Calculated properties

Crystal  Symmetry  Method  Electronic band gap (DFT, GLLB-SC) [eV]
Si2Se  #63  GLLB-SC  0.29
Os2Ge3  #116  GLLB-SC  0.98